| compound | symmetry | method | lowest optical phonon frequency at Γ (imaginary shown as negative) [cm-1] | one-third of the trace of the high-frequency dielectric tensor | direction-averaged lattice contribution to the thermal conductivity at 300 K [W/m·K] | κL (⊥ c, 300 K) [W/m·K] | κL,c(300 K) [W/m·K] | Tr(κL)/3 at 300 K with zero isotopic mass variance [W/m·K] |
|---|---|---|---|---|---|---|---|---|
| tetragonal RbAuS2 | P4/mbm | GGA-PBEsol | 29.05 | 6.302 | 3.321 | 0.831 | 8.301 | 3.359 |